According to r2SCAN, a neutral Ta vacancy (V<sub>Ta</sub>) in cubic potassium tantalate (35-atom cell) has a net magnetic moment of the simulation cell (spin only) of 5 Bohr magnetons and a largest local spin magnetic moment μ<sub>spin</sub> of 0.572 Bohr magnetons.
At the PBE level, a neutral Zn vacancy (V<sub>Zn</sub>) (site 2 of 3) in ordered Cd<sub>0.4</sub>Zn<sub>0.6</sub>S (space group Cm, #8) (30-atom cell) (remark: doubtful: the moment doesn't fit the electron count, so bands are partly filled on this k-mesh) shows a net magnetic moment of the simulation cell (spin only) of 1.755 Bohr magnetons and a largest local spin magnetic moment μ<sub>spin</sub> of 0.212 Bohr magnetons.
At the WC level, Ti-site vanadium in TiKRbCl<sub>6</sub> (space group F-43m, #216) (1 in 4) shows a net magnetic moment of the simulation cell (spin only) of 1 Bohr magnetons and a largest local spin magnetic moment μ<sub>spin</sub> of 0.992 Bohr magnetons.
At the PBEsol level, O-site F (F<sub>O</sub>) in disilicon dinitride oxide (Si<sub>2</sub>N<sub>2</sub>O) (space group Cmc2<sub>1</sub>, #36) (1 in 6) shows a net magnetic moment of the simulation cell (spin only) of 0.943 Bohr magnetons and a largest local spin magnetic moment μ<sub>spin</sub> of 0.137 Bohr magnetons.
At the RPBE level, neutral interstitial C (C<sub>i</sub>) in silicon carbide (SiC) (space group Imm2, #44) (under -3% of biaxial strain in the (110) plane, 32-atom cell) (remark: doubtful: the moment doesn't fit the electron count, so bands are partly filled on this k-mesh) shows a net magnetic moment of the simulation cell (spin only) of 1.499 Bohr magnetons and a largest local spin magnetic moment μ<sub>spin</sub> of 0.168 Bohr magnetons.
According to LDA, Se-site Br (Br<sub>Se</sub>) (site 3 of 4) in ordered WS<sub>0.5</sub>SeTe<sub>0.5</sub> (space group P3m1, #156) (25% Br) (remark: doubtful) has a net magnetic moment of the simulation cell (spin only) of 0.001 Bohr magnetons and a largest local spin magnetic moment μ<sub>spin</sub> of 0.000 Bohr magnetons.
According to PBE, a neutral P-on-Zn antisite defect (P<sub>Zn</sub>) in half-Heusler lithium zinc phosphide (24-atom cell) (remark: doubtful) has a net magnetic moment of the simulation cell (spin only) of 0.259 Bohr magnetons and a largest local spin magnetic moment μ<sub>spin</sub> of 0.029 Bohr magnetons.
According to LDA, Be-site Ga (Ga<sub>Be</sub>) in β-beryllium oxide (1 in 16) (remark: doubtful: the moment doesn't fit the electron count, so bands are partly filled on this k-mesh) has a net magnetic moment of the simulation cell (spin only) of 0.698 Bohr magnetons and a largest local spin magnetic moment μ<sub>spin</sub> of 0.185 Bohr magnetons.
At the AM05 level, P-site S (S<sub>P</sub>) (site 6 of 6) in Al<sub>5</sub>GaP<sub>6</sub> (space group Pm, #6) (1 in 12) (remark: doubtful) shows a net magnetic moment of the simulation cell (spin only) of 0.371 Bohr magnetons and a largest local spin magnetic moment μ<sub>spin</sub> of 0.033 Bohr magnetons.
According to LDA, a neutral Se vacancy (V<sub>Se</sub>) in a sheet of palladium selenite (PdSeO<sub>3</sub>) (20-atom cell) (remark: doubtful: the moment doesn't fit the electron count, so bands are partly filled on this k-mesh) has a net magnetic moment of the simulation cell (spin only) of 0.996 Bohr magnetons and a largest local spin magnetic moment μ<sub>spin</sub> of 0.333 Bohr magnetons.
According to vdW-DF-C09, Cl-site Se (Se<sub>Cl</sub>) in vanadium(III) oxychloride (VOCl) (space group Pmmn, #59) (under +1.5% of biaxial strain in the (001) plane, 12.5% Se) has a net magnetic moment of the simulation cell (spin only) of 15 Bohr magnetons and a largest local spin magnetic moment μ<sub>spin</sub> of 1.972 Bohr magnetons.
According to r2SCAN+D4, a neutral Ga vacancy (V<sub>Ga</sub>) (site 2 of 5) in Ga<sub>5</sub>InN<sub>6</sub> (space group Pm, #6) (24-atom cell) has a net magnetic moment of the simulation cell (spin only) of 3 Bohr magnetons and a largest local spin magnetic moment μ<sub>spin</sub> of 0.527 Bohr magnetons.
At the RPBE level, a neutral Si vacancy in Ge3Si3N8 (space group P-6) (28-atom cell) (remark: doubtful) shows a net magnetic moment of the simulation cell (spin only) of 4 Bohr magnetons.
According to PBE+D2, N-site C (C<sub>N</sub>) (next to 3 Ga and 3 Sc) in GaScYN<sub>3</sub> (space group P3m1, #156) (1 in 12) (remark: doubtful) has a net magnetic moment of the simulation cell (spin only) of 0.949 Bohr magnetons.
At the PBE level, Mn substituting for Sc in ScZnInO4 (space group Imma) (1 in 4) shows a net magnetic moment of the simulation cell (spin only) of 3.999 Bohr magnetons and a largest local spin magnetic moment μ<sub>spin</sub> of 3.640 Bohr magnetons.
According to LAK, a neutral Al vacancy (14-fold site) in IrCo2Ni3Al6 (space group I4/mmm) (24-atom cell) (remark: doubtful) has a net magnetic moment of the simulation cell (spin only) of 5.034 Bohr magnetons and a largest local spin magnetic moment μ<sub>spin</sub> of 1.289 Bohr magnetons.